DFT results

Calculations on an O atom (bonded to 3 In and 1 Ga; 2.75 Å from the defect) at interstitial H (charge -1; as H on metal; nearest metals Ga at 1.6 Å, Ga at 2.9 Å, In at 3.0 Å, Zn at 3.5 Å and Ga at 3.5 Å) in amorphous In-Ga-Zn oxide (In:Ga:Zn = 3:2:1) with HSE06 on r2SCAN geometries (remark: such values missed their lab check; a learned potential made the glass; usually not the lowest form at this charge) yield a quadrupole coupling C_Q of ¹⁷O of -2.22 MHz. With LAK on r2SCAN geometries, we obtain for the nearest metal to an H on metal at an O vacancy holding one H (charge +1) in amorphous indium gallium zinc oxide with an atomic ratio of In:Ga:Zn = 5:1:3 (remark: such values missed their lab check; a learned potential made the glass) a size of the quadrupole coupling C_Q of ⁷¹Ga (mean over 5 sites where that is Ga) of 16.5 MHz, a size of the quadrupole coupling C_Q of ⁷¹Ga (lowest of 5 sites where that is Ga) of 6.7 MHz, a size of the quadrupole coupling C_Q of ⁷¹Ga (highest of 5 sites where that is Ga) of 22.1 MHz and a scatter (1σ) of the size of the quadrupole coupling C_Q of ⁷¹Ga (over 5 sites where that is Ga) of 6.1 MHz. Calculations on the vacancy–aluminum complex (V_Zn–Al_Zn) in Ga1 In1 O4 Zn1 (space group P2/m, monoclinic) (cation-ordered structure, total magnetic moment 1 μB for q = 0 and 0 μB for q = -1) with r2SCAN (remark: one charge is never the lowest (negative U); from an extrapolated curve; such barriers missed their lab check, and real ones can be far lower) yield a Marcus capture barrier (electron capture at charge 0) of 1.10 eV, a classical capture barrier from the configuration-coordinate curves (hole capture at charge -1) of 0.04 eV and a Marcus capture barrier (hole capture at charge -1) of 0.04 eV. With r2SCAN-D4//ωB97X-D3(BJ), we obtain for the gas-phase ligand exchange IrCl(CO)3 + SiH3N(CH3)2 → Ir(N(CH3)2)(CO)3 + SiH3Cl (remark: not checked against measurements) a reaction enthalpy at 298 K of 33.0 kJ/mol. With r2SCAN, we obtain for H interstitial near the amorphous La2O3/amorphous SiO2 interface (layer: amorphous La2O3, distance from interface 1: 4.0 Å, bonded atoms: 1 La + 1 O (charge +1), 3 La (charge -1)) (remark: one site in one model; includes a wider rearrangement of the stack; the same calculation in HSE06 missed its lab check) a transition level above valence band of amorphous La2O3 (+1/-1) of 2.60 eV. With PBEsol on r2SCAN geometries, we obtain for Hf on Ti's site in Ti5Si3 (space group P63/mcm) (the lowest of the inequivalent sites, rich limits set by the pure elements or spontaneous vacancies, ignoring other compounds) (remark: not checked against measurements) a solution energy (Ti-rich, Hf from bulk Hf) of -0.07 eV and a solution energy (Si-rich, Hf from bulk Hf) of -1.42 eV. With r2SCAN+rVV10 on r2SCAN geometries, we obtain for the recoil ejection of F from the surface of initially clean Al(100) with 3.1 F atoms added per nm² (T = 0 K, cell area A = 1.27 nm², outward recoil ⊥ surface, outermost F bound to 1 surface Al) (remark: the same calculation in r2SCAN missed its lab check on differences between elements' cohesive energies) a frozen-atom removal energy (to take neutral F far away with every atom frozen) of 7.03 eV. With rev-vdW-DF2 with spin-orbit coupling, we obtain for a bilayer of GaSe-type Ga2SSe (S-Ga-Ga-Se from the bottom) on PtSe2 in AbC BaaB stacking (stacking order: bottom → top, anions: uppercase, in-plane lattices: strained to match) (remark: not checked against measurements) a valence band maximum relative to the vacuum above (at 0.21 of the way from Γ to K) of -5.307 eV, a share of the valence band maximum on layer 1 from the bottom of 83 %, a share of the valence band maximum on layer 2 from the bottom of 17 %, a conduction band minimum relative to the vacuum above (at 0.48 of the way from Γ to M) of -4.196 eV, a share of the conduction band minimum on layer 1 from the bottom of 94 % and a share of the conduction band minimum on layer 2 from the bottom of 6 %. Calculations on a Zn atom (bonded to 4 O; 2.41 Å from the defect) at interstitial H (charge -1; as a hydroxyl; nearest metals Zn at 2.2 Å, In at 2.4 Å, Zn at 2.4 Å, Zn at 2.7 Å and Zn at 3.0 Å) in amorphous In-Ga-Zn oxide (In:Ga:Zn = 1:1:2) with HSE06 on r2SCAN geometries (remark: such values missed their lab check; a learned potential made the glass; it may ionize in a larger cell; metals trap two of the electrons, and in HSE06 such forms are almost never as stable as charge +1) yield a quadrupole coupling C_Q of ⁶⁷Zn of 23.9 MHz. With rev-vdW-DF2, we obtain for CHCCHCHCHC on the Al/Ru-terminated (110) surface of RuAl a net Bader charge on the adsorbate of -1.92 e, a work function change on adsorption (one adsorbate per 1.01 nm²) of -0.55 eV and a highest harmonic wavenumber of the adsorbate of 3067 cm-1. With HSE06-D3(BJ)//r2SCAN+rVV10, we obtain for the reaction O-AlMeCl* + O → O-AlCl(CH2)* + OH (hydrogen abstraction by a radical; following O-H* + AlMe2Cl → O-AlMeCl* + CH4; the grafted Al is bonded to one O and two OH of the surface) on α-Al2O3(0001) hydroxylated to 15.3 bridging OH/nm² (cell area 1.37 nm²) (remark: not checked against measurements) a reaction energy (from the separated reactants to the separated products) of -0.19 eV, a reaction energy (from the separated reactants to the adsorbed products, before desorption) of -0.67 eV and a desorption energy of the gaseous product of 0.49 eV. Calculations on an O atom (neighbours Ga at 1.83 Å (which has 4 O), Ga at 1.86 Å (3 O), Ga at 1.89 Å (4 O); 4.01 Å from the defect) at an O vacancy holding one H (charge 0; as H on metal; the missing O was bonded to 1 In, 1 Ga and 1 Zn; nearest metals Zn at 2.3 Å, Ga at 2.4 Å, In at 2.6 Å, Ga at 2.9 Å and Zn at 3.1 Å) in amorphous In-Ga-Zn oxide (In:Ga:Zn = 1:4:1) with HSE06 on r2SCAN geometries (remark: a learned potential made the glass; this form is never the stable one in HSE06) yield a net s spin on the atom (in its PAW sphere) of 0.007 electrons and a net p spin on the atom (in its PAW sphere) of 0.063 electrons.